Calculated properties

| formula | system | method | remark | result |
|---|---|---|---|---|
| neutral Mn atom interacting with a neutral Pb atom in vacuum | lowest-energy state found, with respect to the isolated atoms | scalar-relativistic Hartree-Fock | not checked against measurements; lacks spin-orbit coupling, which matters here | V(r = 1 Å) 199.5 eV; V(r = 1.1 Å) 134.2 eV; V(r = 1.2 Å) 92.08 eV; V(r = 1.3 Å) 62.56 eV; V(r = 1.4 Å) 42.56 eV; V(r = 1.5 Å) 29.17 eV |
| neutral Ti atom interacting with a neutral Sn atom in vacuum | lowest-energy state found, with respect to the isolated atoms | scalar-relativistic ωB97M-V | not checked against measurements | V(r = 0.25 Å) 11222.9 eV; V(r = 0.3 Å) 7271.3 eV; V(r = 0.35 Å) 4898.9 eV; V(r = 0.4 Å) 3432.8 eV; V(r = 0.45 Å) 2486.2 eV; V(r = 0.5 Å) 1853.0 eV |
| neutral Te atom interacting with a neutral Ta atom in vacuum | lowest-energy state found, with respect to the isolated atoms | scalar-relativistic PBE0 | not checked against measurements | V(r = 0.9 Å) 458.7 eV; V(r = 1 Å) 293.1 eV |
| an isolated pair of neutral Cl and Os atoms | lowest electronic state found, relative to the separate atoms | scalar-relativistic CCSD(T) | not checked against measurements; lacks spin-orbit coupling, which matters here | V(r = 1.6 Å) 4.579 eV; V(r = 1.8 Å) -0.997 eV; V(r = 2 Å) -2.833 eV |
| neutral Y atom interacting with a neutral Tc atom in vacuum | lowest-energy state found, with respect to the isolated atoms | scalar-relativistic r²SCAN | not checked against measurements | V(r = 0.7 Å) 820.9 eV; V(r = 0.8 Å) 503.2 eV; V(r = 0.9 Å) 305.6 eV |
| neutral Lu atom interacting with a neutral W atom in vacuum | lowest-energy state found, with respect to the isolated atoms | scalar-relativistic Hartree-Fock | not checked against measurements | V(r = 0.9 Å) 438.3 eV; V(r = 1 Å) 261.6 eV |
| neutral P atom interacting with a neutral Sn atom in vacuum | lowest-energy state found, with respect to the isolated atoms | scalar-relativistic PBE0 | not checked against measurements | V(r = 0.6 Å) 816.5 eV; V(r = 0.7 Å) 497.5 eV; V(r = 0.8 Å) 299.8 eV; V(r = 0.9 Å) 184.5 eV; V(r = 1 Å) 117.4 eV; V(r = 1.1 Å) 76.75 eV |
| neutral He atom interacting with a neutral Ba atom in vacuum | lowest-energy state found, with respect to the isolated atoms | scalar-relativistic Hartree-Fock | not checked against measurements | V(r = 2.4 Å) 0.589 eV; V(r = 2.6 Å) 0.432 eV; V(r = 2.8 Å) 0.335 eV; V(r = 3 Å) 0.264 eV; V(r = 3.25 Å) 0.195 eV; V(r = 3.5 Å) 0.140 eV |
| an isolated pair of neutral Zn and Hg atoms | lowest electronic state found, relative to the separate atoms | scalar-relativistic ωB97M-V | not checked against measurements | V(r = 1.4 Å) 35.23 eV; V(r = 1.5 Å) 23.13 eV; V(r = 1.6 Å) 15.27 eV; V(r = 1.8 Å) 6.746 eV; V(r = 2 Å) 3.027 eV; V(r = 2.2 Å) 1.374 eV |
| neutral Cu atom interacting with a neutral Ag atom in vacuum | lowest-energy state found, with respect to the isolated atoms | scalar-relativistic Hartree-Fock | not checked against measurements | V(r = 1.3 Å) 39.82 eV; V(r = 1.4 Å) 25.73 eV; V(r = 1.5 Å) 16.47 eV; V(r = 1.6 Å) 10.42 eV; V(r = 1.8 Å) 3.966 eV; V(r = 2 Å) 1.261 eV |
| neutral Ca atom interacting with a neutral Xe atom in vacuum | lowest-energy state found, with respect to the isolated atoms | scalar-relativistic r²SCAN | not checked against measurements | V(r = 0.25 Å) 10997.9 eV; V(r = 0.3 Å) 7132.3 eV; V(r = 0.35 Å) 4817.9 eV; V(r = 0.4 Å) 3392.5 eV; V(r = 0.45 Å) 2475.4 eV; V(r = 0.5 Å) 1852.1 eV |
| neutral Zr atom interacting with a neutral Lu atom in vacuum | lowest-energy state found, with respect to the isolated atoms | scalar-relativistic Hartree-Fock | not checked against measurements | V(r = 0.8 Å) 576.4 eV; V(r = 0.9 Å) 353.6 eV; V(r = 1 Å) 220.9 eV; V(r = 1.1 Å) 140.9 eV; V(r = 1.2 Å) 91.47 eV; V(r = 1.3 Å) 60.62 eV |